First-principles data

Compound & Space group & Theory & Bulk modulus B [GPa] \\
\hline
PtAu$_{8}$ & I4/mmm & PET-OMAD-S (machine-learned potential) & 175 \\
Cs$_{2}$N$_{3}$I & P4/mbm & r2SCAN & 15 \\